Calculated properties

- cubic ScMn₂SbO₆ (Fm3̄m, No. 225): GGA-PBE (remark: not the ground state) magnetic moment 1.00 μ_B/atom